When gaseous CF3OO (name: trifluoromethylperoxyl radical) is calculated with ωB97M-V//ωB97X-D3(BJ), the O 2p character of the vertically ionized orbital is 91 % and the root-mean-square (RMS) radius of the orbital from which the electron is removed in vertical ionization is 1.1 Å. We ran ωB97M-V//ωB97X-D3(BJ) on gaseous POF3 (name: phosphoryl fluoride) and found that its O 2p character of the vertically ionized orbital is 81 %, its F 2p character of the vertically ionized orbital is 10 %, its P 3p character of the vertically ionized orbital is 6 % and its root-mean-square (RMS) radius of the orbital from which the electron is removed in vertical ionization is 1.1 Å. When gaseous GaF2(OH) (name: difluoro(hydroxo)gallium) is calculated with ωB97M-V//ωB97X-D3(BJ), the O 2p character of the vertically ionized orbital is 92 %, the F 2p character of the vertically ionized orbital is 4 % and the root-mean-square (RMS) radius of the orbital from which the electron is removed in vertical ionization is 1.1 Å. We ran ωB97M-V//ωB97X-D3(BJ) on gaseous TiF3(OH) (name: trifluoro(hydroxo)titanium) and found that its O 2p character of the vertically ionized orbital is 84 %, its F 2p character of the vertically ionized orbital is 10 %, its Ti 3d character of the vertically ionized orbital is 5 % and its root-mean-square (RMS) radius of the orbital from which the electron is removed in vertical ionization is 1.2 Å. When gaseous SiH(OEt)3 (name: triethoxysilane) is calculated with ωB97M-V//ωB97X-D3(BJ), the O 2p character of the vertically ionized orbital is 73 %, the C 2p character of the vertically ionized orbital is 16 %, the H 1s character of the vertically ionized orbital is 8 % and the root-mean-square (RMS) radius of the orbital from which the electron is removed in vertical ionization is 2.1 Å. When gaseous GaH(OH)2 (name: hydridodihydroxogallium) is calculated with ωB97M-V//ωB97X-D3(BJ), the O 2p character of the vertically ionized orbital is 99 % and the root-mean-square (RMS) radius of the orbital from which the electron is removed in vertical ionization is 1.7 Å. We ran ωB97M-V//ωB97X-D3(BJ) on gaseous OiPr (name: isopropoxyl radical) and found that its O 2p character of the vertically ionized orbital is 76 %, its C 2p character of the vertically ionized orbital is 12 %, its H 1s character of the vertically ionized orbital is 10 % and its root-mean-square (RMS) radius of the orbital from which the electron is removed in vertical ionization is 1.3 Å. When gaseous CH3OO (name: methylperoxyl radical) is calculated with ωB97M-V//ωB97X-D3(BJ), the O 2p character of the vertically ionized orbital is 92 % and the root-mean-square (RMS) radius of the orbital from which the electron is removed in vertical ionization is 1.1 Å.